Q: What does r²SCAN+rVV10 give for AgNb2S4 (space group P3m1)?
A: The electrons per atom (filled shells, Ag 4d) is 9.8, the band centre from the Fermi level (filled shells, Ag 4d) is -4.46 eV, the electrons per atom (filled shells, Nb 4d) is 4.1, the electrons per atom (filled shells, S 3p) is 4.5 and the band centre from the Fermi level (filled shells, S 3p) is -3.66 eV.

Q: What does r2SCAN meta-GGA give for Y2Ir6B (space group Fm-3m)?
A: The electrons per atom (filled shells, Y 4d) is 2.3, the band centre from the Fermi level (filled shells, Y 4d) is -2.98 eV, the electrons per atom (filled shells, Ir 5d) is 7.9, the band centre from the Fermi level (filled shells, Ir 5d) is -2.82 eV, the electrons per atom (filled shells, B 2p) is 2.6 and the band centre from the Fermi level (filled shells, B 2p) is -5.16 eV.